DFT-r2SCAN predicts that Fe2Ag2TeS3 (space group C2) (remark: not the ground state; doubtful) has an avg. NN distance at the Fe site (4 neighbors) of 2.194 Å.